Simulation summary

compound	case	method	remark	mean initial-state ΔE_B(O 1s) relative to the same atoms with no defect [eV]
amorphous InGaZnO4 of low density (5.53 g/cm³)	12 O atoms (those within 4 Å of the defect) at an O vacancy (charge +2; the missing O was bonded to 2 In and 1 Zn; nearest metals Zn at 2.8 Å, In at 2.9 Å, Zn at 3.2 Å, In at 3.3 Å and Ga at 3.6 Å)	DFT-r2SCAN	not checked against measurements; a learned potential made the glass; without the cell's charged background, about 0.2 eV higher per unit of positive charge	0.13